DFT results

- GeSi₂O₆ (C2/c, monoclinic): r²SCAN+rVV10 ΔH_f -2.60 eV atom⁻¹
- Li₂BiTaO₆ (R3̄, rhombohedral): r²SCAN+rVV10 ΔH_f -2.13 eV atom⁻¹